formula  system  functional  remark  onset of the O K-edge absorption (where the cross-section reaches 0.25 Mb) [eV]  centroid of the O K-edge absorption (over 528 to 548 eV) [eV]  peak energy of the O K-edge absorption (1st of 2 peaks) [eV]  peak energy of the O K-edge absorption (2nd of 2 peaks) [eV]
underdense amorphous InGaZnO4 of density 4.75 g/cm³  O atom (of a hydroxyl; neighbours Zn at 2.05 Å (which has 5 O), In at 2.21 Å (5 O), In at 2.37 Å (6 O); H at 0.981 Å; 0.98 Å from the defect) at interstitial H (charge +1; as a hydroxyl; nearest metals In at 2.6 Å, In at 2.6 Å, Zn at 2.8 Å, In at 2.8 Å and Zn at 3.0 Å), broadening width 1 eV, energies corrected to reproduce the experimental peak in ZnO  LAK with a full core hole on r²SCAN geometries  such values missed their lab check; a learned potential made the glass  533.23  539.17  536.3  546.2